compound & case & method & remark & energy per atom relative to the bulk metal [eV] & average binding energy per atom of the supported cluster, free-atom reference (positive = bound) [eV] \\
\hline
Co_2 cluster on α-cristobalite SiO$_{2}$(101) functionalized with Cl at 4.9 per nm² & lowest-energy isomer identified, without surface reaction & rev-vdW-DF2 & the same calculation in r2SCAN+rVV10 missed its lab check; rests on an intact structure that is metastable against reacting with the surface & 3.59 & 1.58 \\